Mg3MnSn2Br18 (space group P-1) by DFT-r2SCAN => E_form -1.15 eV per atom
Mn4Rh3AuSb4 (space group P-43m) by LAK => E_form -0.42 eV per atom
KRuS3 (space group R-3m) by r2SCAN-L => E_form -0.69 eV per atom
MgPbS2 (space group C2/m) by PET-OMat-S (machine-learned potential) => E_form -0.93 eV per atom
Sr3SSe2 (space group Immm) by BLYP (remark: doubtful: it includes the strain energy of another functional's geometry) => E_form -2.20 eV per atom
La8IrRuZn6 (space group Cmmm) by SOGGA (remark: doubtful: it includes the strain energy of another functional's geometry) => E_form -0.24 eV per atom
IrCo4Al5 (space group P4/mmm) by BEEF-vdW (remark: doubtful: it includes the strain energy of another functional's geometry) => E_form -0.66 eV per atom
La4MoSeS2Te8 (space group Cm) by HSE06+D3(BJ) (remark: doubtful: it includes the strain energy of another functional's geometry) => E_form -1.07 eV per atom
Ag2CdO4 (space group I4_1/a) by WC (remark: doubtful: it includes the strain energy of another functional's geometry) => E_form -0.39 eV per atom
Hf2Zr2SiC2 (space group Cmcm) by DFT-r2SCAN => E_form -0.91 eV per atom
ZnHg2Se3 (space group P1) by rev-vdW-DF2 => E_form -0.26 eV per atom
PdV2Te6 (space group C2/m), ultrathin sheet, thickness 1 layer by HSE06+D3(BJ) (remark: doubtful: it includes the strain energy of another functional's geometry) => E_form -0.22 eV per atom
BaI4 (space group P-1) by DFT-r2SCAN => E_form -1.43 eV per atom
TaNbMoMn (space group F-43m) by SevenNet-0 (machine-learned potential) => E_form -0.14 eV per atom
La4GeP2 (space group Cmcm) by r2SCAN+SOC (remark: doubtful: it includes the strain energy of another functional's geometry) => E_form -1.34 eV per atom
K2MnH6 (space group Fm-3m) by DFT-PBEsol => E_form -0.11 eV per atom